Calculated properties

1. interstitial-mechanism diffusion of N along the Σ3 (111)/[11̄0] symmetric tilt grain boundary of IrAl (CsCl type): DFT-r2SCAN (remark: not checked against measurements) migration barrier in the easiest direction minus the bulk's, plus the segregation energy -2.04 eV